First-principles data

ordered Hf0.5Zr0.5O2 [No. 7], Ga_i migration, ordered ferroelectric, 3+ charge state by HSE06 -> migration energy along [1 0 0] 2.09 eV
Ca5As4P4(1 3 1) surface [No. 12], P termination above As by r²SCAN -> depth of empty surface states below the conduction band minimum 0.27 eV, mean in-plane tensile surface stress 0.6 N/m
C [No. 227], Mg_C-O_C by HSE06 -> double donor level (+2/+1) above E_v 0.41 eV, double donor level (+2/+1) below E_c 4.90 eV, donor level (+1/0) above E_v 1.39 eV, donor level (+1/0) below E_c 3.92 eV, acceptor level (0/-1) above E_v 2.16 eV, acceptor level (0/-1) below E_c 3.15 eV
D019 MoCo3(10-11) surface, MoCo termination above 2 Co by r²SCAN -> work function Φ 4.21 eV
cristobalite-like BPO4, H_i defect by r2SCAN with HSE06 band edges -> ZPL for capture of a valence-band hole (initial charge state -1) 4.90 eV, lattice relaxation energy for hole capture by the -1 charge state 2.34 eV, average vibrational quantum for hole capture by a center of charge -1 90 meV, lower bound on the HR factor for hole capture at charge -1 26.1, classical activation energy for non-radiative capture of a hole by the defect with charge -1 0.70 eV, luminescence band maximum for radiative capture of a hole by the defect with charge -1 2.56 eV
ordered Cd0.5Zn0.5S [No. 115], V_Zn defect by r2SCAN with HSE06 band edges (remark: further charges may be stable) -> ZPL (e⁻ capture at q = -1) 1.38 eV, reorganization energy for electron capture by the q = -1 defect 0.48 eV, avg. phonon energy (e⁻ capture at q = -1) 20 meV, Huang–Rhys factor S (lower bound, electron capture, q = -1) 24.2, classical electron capture barrier for charge state -1 0.42 eV, luminescence band maximum for radiative capture of an electron by the defect with charge -1 0.90 eV
ZnS2(1 1 0) surface [No. 205], ZnS2 (out of Zn2S2) termination above S and, on the other side, S termination above Zn (out of Zn2S2) and S by r²SCAN -> mean E_surf 0.49 J/m², half the trace of the mean surface stress tensor (tensile positive) 0.8 N/m
hexagonal Mg3BN3, V_Mg defect, site 4f at 1/3 2/3 0.12, in the growth that favours it most by r2SCAN with HSE06 band edges -> ΔE_f(q = 0) with the Fermi energy at the VBM 4.54 eV, ΔE_f(q = -1) with the Fermi energy at the VBM 4.93 eV, ΔE_f(q = -2) with the Fermi energy at the VBM 6.62 eV
K3BAs2 [C2/c], (11-1) surface, ending in K over As, from the bulk band edges by HSE06 -> ionisation energy 3.33 eV
W0.744Sn0.256S2 [No. 160], random solid solution by r2SCAN+rVV10 (remark: The semilocal gap was 0.10 eV narrower at other k-points than at the end members' valleys, so the gap is too wide by about that) -> energy of mixing 149.4 meV atom⁻¹, ΔH_mix/[x(1 − x)] 2.351 eV per shared site, mass density 6.56 g/cc, deviation from Vegard's law, (V − V_Vegard)/V_Vegard 1.6 %
SnTe [No. 62], N_Te defect, in the growth that favours it most by r2SCAN+rVV10 with HSE06 band edges -> formation energy ΔE_f with the Fermi level at the center of the bandgap 2.27 eV
huntite-type YAl3(BO3)4, Mg_Al defect by r2SCAN with HSE06 band edges (remark: further charges may be stable) -> acceptor level (0/-1) above E_v 1.75 eV, acceptor level (0/-1) below E_c 5.62 eV
cubic In2O3, N_O-H_i by r²SCAN (remark: N_O–H_i(+6) is lower with its parts further apart; N_O–H_i(+6) may not be converged; N_O–H_i(+4) may not be converged; the host may rearrange around N_O–H_i(+6)) -> transition level (+6/+4) above E_v -0.59 eV
triclinic perovskite BiNiO3(-1 1 2) surface, 2 O termination above 2 O and O by r2SCAN+U -> surface energy γ 0.94 J/m²
Y0.75Lu1.25O3 [No. 206], random solid solution by HSE06 -> computed VBM–CBM gap 5.46 eV
Bi2In4S9 [No. 165], S_In defect, site 4d at 1/3 2/3 0.02 by r2SCAN with HSE06 band edges (remark: further charges may be stable) -> transition level (+1/-1) above E_v 0.81 eV, transition level (+1/-1) below E_c 1.14 eV
Al2GeO5(1 1 0) surface [No. 58], 2 O termination above a half-occupied layer of Al2Ge2O2 and O, from the bulk band edges by HSE06 -> ionisation energy 10.41 eV
calcite-type ScBO3, Cl_O defect by r2SCAN with HSE06 band edges (remark: further charges may be stable) -> number of unpaired electrons (q = +1) 0.00, number of unpaired electrons (q = 0) 1
In3AlSb4 [P-43m], interstitial H, in the growth that favours it most by r2SCAN+rVV10 with HSE06 band edges -> formation energy ΔE_f with the Fermi level at the center of the bandgap 1.85 eV
ordered PtSe0.5S1.5 [No. 12] by r2SCAN+rVV10 -> computed monolayer band gap 1.82 eV, computed smallest direct gap of the isolated layer 1.92 eV, computed SOC-included band gap E_g of the monolayer 1.74 eV
Ag2CoBr4 [No. 121] by r2SCAN+U+rVV10 -> monolayer total magnetic moment 3 μB per formula unit, single-layer thickness (outermost atoms, center to center) 2.89 angstrom, lattice strain on going from bulk to free-standing monolayer -6.7 %, basal spacing of the crystal 3.99 angstrom, shortest interlayer contact 3.68 angstrom
MgCd2S3 [No. 44], Mg_Cd defect, in the growth that favours it most by r2SCAN with HSE06 band edges -> ΔE_f(q = +2) with the Fermi energy at the VBM 0.69 eV, ΔE_f(q = 0) with the Fermi energy at the VBM 0.03 eV
Cd0.75Zn0.25GeP2 [No. 122], random solid solution by r²SCAN -> volume 21.8 Å³/atom
Sr2Cu3(0 0 1) surface [No. 63], Sr2Cu3 termination above Sr2Cu3 by r²SCAN -> work function Φ 2.83 eV